First-principles data

crystal; symmetry; system; method; remark; maximum zone-center phonon frequency (no LO-TO splitting) [cm-1]
MgZnCl4; P2/m; -; SevenNet-0+D3(BJ) (machine-learned potential); without LO-TO splitting; 280
PbCaTiZrO6; F-43m; -; MACE-MPA-0 (machine-learned potential); without LO-TO splitting; 822
Ag3Cu3Al2; R-3m; -; EAM (force field); without LO-TO splitting; 241
Cd2SeTe; P3m1; -; GGA-PBEsol; without LO-TO splitting; 176
SnSiC2; P6_3mc; lattice parameters set to PbSiC2 values; PET-OMat-S+D3(BJ) (machine-learned potential); without LO-TO splitting; 810
CoB (cobalt monoboride); Cmcm; -; rev-vdW-DF2; without LO-TO splitting; 674
GaAl2As2Bi; P3m1; -; DFT-LDA; without LO-TO splitting; 366
In4PbI6; Pbam; -; MACE-MPA-0 (machine-learned potential); without LO-TO splitting; 117
HgZnSeTe; R3m; under uniaxial strain of +2% in the [11-20] direction, other dimensions fixed; PET-OMAD-S+D3(BJ) (machine-learned potential); without LO-TO splitting; 212
MgTiB4; Pmmm; -; SevenNet-0 (machine-learned potential); without LO-TO splitting; 842
W2MoSi6; C222; +1% (100) biaxial strain; PET-OMAD-S (machine-learned potential); without LO-TO splitting; 399
SnGeSSe; R3m; -; r2SCAN meta-GGA; without LO-TO splitting; 235